Simulation summary

ωB97M-V/SMD//B3LYP-D4 gives Al–O bond cleavage in AlF2(H2O)-OAl(OH)2(H2O) (a cluster model of Al2O3) by H2O2 in aqueous solution with the reagent's O–O bond left intact (3 additional explicit water molecules, 1 M etchant, pathway in which the metal first binds the incoming group) (remark: this method missed its lab check; includes the metal's uptake of water; the metal may hold too few waters; forms with a further bridge, which can be much lower, were left out) a Gibbs energy of the reactant complex relative to the separated reactants (25 °C) of -36.8 kJ/mol, a Gibbs energy of the first intermediate relative to the separated reactants (with the bond whole and a new group other than water on the metal, 25 °C) of -27.5 kJ/mol, a Gibbs energy of the second transition state relative to the separated reactants (2 H transfers, 25 °C) of -4.2 kJ/mol, a Gibbs energy of the second intermediate relative to the separated reactants (with the bond whole and a new group other than water on the metal, 25 °C) of -24.5 kJ/mol and a Gibbs energy of the third transition state relative to the separated reactants (Al-O breaks, 25 °C) of 22.4 kJ/mol.